First-principles data

At the r2SCAN level, nickel monoaluminide (NiAl) (Pm-3m) (under isotropic tensile stress) shows a bond distance r_Ni–Al (bond with the largest elongation, mean linear strain 0%) of 2.477 Å, a bond distance r_Ni–Al (bond with the largest elongation, mean linear strain 0.8%) of 2.497 Å, a bond distance r_Ni–Al (bond with the largest elongation, mean linear strain 2%) of 2.527 Å, a bond distance r_Ni–Al (bond with the largest elongation, mean linear strain 4%) of 2.576 Å, a bond distance r_Ni–Al (bond with the largest elongation, mean linear strain 6%) of 2.626 Å and a bond distance r_Ni–Al (bond with the largest elongation, mean linear strain 8%) of 2.675 Å.